{"compound": "SrGdAuSe3", "space_group": "Cmcm, #63", "method": "r2SCAN+rVV10", "principal EFG component V_zz at the Sr site [×10²¹ V/m²]": -1.98, "Sr-site field-gradient asymmetry parameter": 0.63, "size of the Sr NMR quadrupolar coupling C_Q [MHz]": 14.6, "highest Sr NQR frequency [MHz]": 2.36, "principal EFG component V_zz at the Gd site [×10²¹ V/m²]": 4.94, "Gd-site field-gradient asymmetry parameter": 0.42}